{"formula": "vapor-phase ligand metathesis of GeCl4 with BH3 giving GeHCl3 and BH2Cl", "xc": "ωB97M-V//ωB97X-D3(BJ)", "remark": "not checked against measurements", "enthalpic barrier at 298 K from infinitely separated reactants along the singlet reaction path [kJ/mol]": 44.7}
{"formula": "gas-phase reaction Nb(NEt2)5 → Nb(NHEt)(NEt2)4 + C2H4", "xc": "PBE0-D3(BJ)", "remark": "not checked against measurements", "ΔH‡ (298 K), one step [kJ/mol]": 261.6, "activation entropy ΔS‡ at T = 298 K and p = 1 bar for a single step [J/(mol K)]": 3}
{"formula": "gas-phase reaction TiCl3(NMe2) → TiHCl3 + MeN=CH2", "xc": "ωB97M(2)//PBE0-D3(BJ)", "remark": "not checked against measurements; the saddle lies below the separated products", "ΔH‡ (298 K), one step [kJ/mol]": 219.4}
{"formula": "the gas-phase reaction GaBr3 + HF → GaFBr2 + HBr", "xc": "PBE0-D3(BJ)", "remark": "not checked against measurements; the saddle lies below the separated products; the barrier from the reactants' complex may be much higher", "Δ‡H (one step, 298 K, from separated reactants) [kJ/mol]": 19.4, "entropy change from separated reactants to the transition state of one step (298 K, 1 bar) [J/(mol K)]": -133}